Simulation summary

K2SnBr6 [I4/m] by r²SCAN (remark: doubtful) => hole mass (harmonic mean over directions) 1.560 m_e
BaPdAs [No. 187] by r²SCAN => mean Fermi velocity 4.847 10⁵ m/s, shear modulus (Hill average) 25.55 GPa, Young's modulus (Hill average) 67.83 GPa, elastic constant C11 114.5 GPa, elastic constant C12 72.23 GPa, elastic constant C13 34.15 GPa
Tl6WO12 [No. 148], using the Bi6WO12 cell parameters by HSE => mean distance to the nearest neighbour 2.051 Å, mean distance from the Tl site to its 7 nearest neighbours 2.482 Å
PbVS3 [No. 36], ferromagnetic (001) planes stacked antiferromagnetically by LC-ωPBE => largest spin moment on one atom 1.049 μB
CaNi3Si2 [No. 191], under biaxial strain of +2% in the (10-10) plane, other dimensions fixed by r²SCAN => mean distance to the nearest neighbour 2.466 Å, shortest distance from Ni to its first shell of neighbours 2.350 Å, longest distance from Ni to its first shell of neighbours 2.641 Å
Ag5Li3 [P4/mmm] by PET-MAD-S 1.6 (machine-learned potential) => volume 18 Å³/atom
MoPt2S6 [No. 12] by r2SCAN+rVV10 => formation energy -0.5 eV/atom
HfMn2Ni9 [No. 123], uniaxial [100] strain of -1.5% by r²SCAN => net magnetic moment 0.9 μB/atom
YAu2Zn5 [No. 71] by r2SCAN-L => density of states within about 0.2 eV of the Fermi level 0.362 states/eV per atom
UPtSb [No. 194] by r²SCAN (remark: doubtful: this method may have relaxed the cell to another structure than the given one) => lowest optical phonon at the zone centre (negative if imaginary) 66.64 cm⁻¹
HfTiCoSi2 [I-4m2] by MACE-MPA-0 (machine-learned potential) => shear modulus (Hill average) 29.74 GPa, Young's modulus (Hill average) 83.61 GPa, elastic constant C11 165.1 GPa, elastic constant C12 147.1 GPa, elastic constant C13 119.5 GPa, elastic constant C33 233.2 GPa
InFeB2O6 [No. 148], collinear up-up-down state by r²SCAN => net magnetic moment 0.2 μB/atom